{"compound": "missing O atom with N added, near the boundary of amorphous Al2O3 on amorphous InGaZnO4", "system": "depth in a-InGaZnO4 = 1.6 Å, relative to interface 2", "method": "TASK", "remark": "one site in one model; a metastable level in HSE06; the glass itself may hold the carrier; includes a wider rearrangement of the stack; an unsure charge correction; the same calculation in HSE06 missed its lab check", "transition level above valence band of amorphous InGaZnO4 (+3/+2) [eV]": 1.55}
{"compound": "W on Ga's site with added H near the interface of amorphous SiO2 on amorphous InGaZnO4", "system": "2.7 Å into the amorphous InGaZnO4 from interface 1", "method": "TASK", "remark": "one site in one model; a metastable level in HSE06; the glass itself may hold the carrier; includes a wider rearrangement of the stack; the same calculation in HSE06 missed its lab check", "transition level above valence band of amorphous InGaZnO4 (+2/+1) [eV]": 1.88}
{"compound": "V_O defect in the interface region of a-HfO2 on a-InGaZnO4", "system": "d = 6.3 Å from interface 1 into a-InGaZnO4, first shell 2 Ga / 1 In", "method": "HISS", "remark": "one site in one model; the glass itself may hold the carrier; a nearby site is lower; a lower state of another sort isn't counted; includes a wider rearrangement of the stack; not converged with the cell's size; a lower structure may be missing; the same calculation in HSE06 missed its lab check", "transition level above valence band of amorphous InGaZnO4 (+2/0) [eV]": 2.94}